Simulation summary

zinc-blende silicon carbide, K incorporated on the C sublattice, net charge +3 per defect, number density 1 x 10^20/cm^3, scattering by free charge carriers excluded | HSE06 (partly with r2SCAN force constants) + T-matrix and Boltzmann transport (remark: the same calculation in r2SCAN missed its lab check on dopants that give free carriers; the defect's scattering is probably a little low; may not be converged in the phonon mesh; from a small supercell, whose images affect the defect strongly) | lattice thermal conductivity reduction at room temperature 62 % | extra thermal resistivity at room temperature 3.0 m K/kW